compound, system, theory, remark, "O 1s binding energy (referenced to the vacuum level of the adsorbate-free surface, calibrated to one measured line) [eV]", O 1s core-level shift with respect to the substrate line [eV], initial-state contribution to the O 1s core-level shift relative to the substrate peak [eV], final-state (screening) contribution to the O 1s binding energy shift from the substrate line [eV]
low-cristobalite SiO2 (101) facet terminated by single silanols at 4.9/nm², "surface O atom (bonded to Si, and to Hf of the adsorbate; 0.4 Å below the adsorbate-free surface's top heavy atom) beside the adsorbed product of the step O-HfCl3* + MeNH2 → O-HfCl2(NHMe)* + HCl (earlier: HfCl4 binds at O-H and loses Cl as HCl), θ = 0.61 nm⁻²", r2SCAN ΔSCF on r2SCAN+rVV10 geometries, "its lab check passed, but had no case like this; the product may have lower forms", 537.10, -0.88, -0.23, -0.65